First-principles data

HSE06-D3(BJ)//r2SCAN+rVV10 run on β-Si3N4(0001) terminated with 6.0 NH2 and 6.0 NH groups per nm², reaction N-H* + ZnMe2 → N-ZnMe* + CH4 (first ligand exchange), computational cell spanning 1.50 nm^2 (remark: not checked against measurements) finished: initial-state adsorption energy ΔE_ads (negative if energetically favourable) = -0.64 eV, final-state energy with the by-product desorbed, referenced to the isolated reactants = -0.82 eV, net energy change from isolated reactants to isolated products at the most favorable site examined = -1.09 eV, ΔE (separated reactants → adsorbed products, before desorption) = -0.99 eV, ΔE_des (gaseous product) = 0.17 eV
HSE06-D3(BJ)//r2SCAN+rVV10 with a ωB97M-V cluster correction run on α-cristobalite SiO2(101) with a single-silanol surface concentration of 4.9 × 10¹⁴ cm⁻², reaction O-H* + Ta(NtBu)(NMe2)3 → O-Ta(NtBu)(NMe2)2* + HNMe2 (first ligand exchange), computational cell spanning 1.63 nm^2 (remark: not checked against measurements) finished: initial-state adsorption energy ΔE_ads (negative if energetically favourable) = -1.18 eV, final-state energy with the by-product desorbed, referenced to the isolated reactants = -1.60 eV, ΔE (separated reactants → adsorbed products, before desorption) = -2.55 eV, ΔE_des (gaseous product) = 0.96 eV